Computed values

1. Ni5Ge (Cmme): HSEsol net magnetization 0.48 Bohr magnetons per atom
2. Cu3GeO4, (010) film, about 11 Å thick (on the ordered crystal's own axes), with Se for the outermost O: hybrid DFT (HSE06) net magnetization 0.05 Bohr magnetons per atom
3. α-Sr2VO4 (I4/mmm), (100) surface, 5.7 Å film: DFT (r2SCAN) net magnetization 0.14 Bohr magnetons per atom
4. Co2Al5(11-20) surface (R-3m), thickness t = 4.1 Å: DFT (PBEsol) net magnetization 0.25 Bohr magnetons per atom